First-principles data

* W2Mo (Cmmm): hybrid DFT (HSE06) formation energy -0.01 eV/atom
* NbTiGe (I4/mmm): hybrid DFT (HSE06) density of states within about 0.4 eV of the Fermi level 0.454 states/eV per atom